Simulation summary

[r²SCAN+D3(BJ)] YAt3 (Cmcm, No. 63): hole conductivity effective mass (directional harmonic mean) = 0.602 mₑ